Simulation summary

compound	system	functional	remark	frozen-geometry removal energy E_rem of neutral Ti [eV]
initially bare TiN(100), then modified (N replaced by O: 5.6 per nm²)	recoil ejection of Ti from the surface, kick along the outward normal to the Ti atom, which has 3 Ti-N and 2 Ti-O bonds to the surface and lies 0.27 Å below the highest atom, 0.71 nm² cell at 0 K	r2SCAN+rVV10 on r2SCAN geometries	not checked against measurements; the free atom's calculated spin isn't the real one's	8.13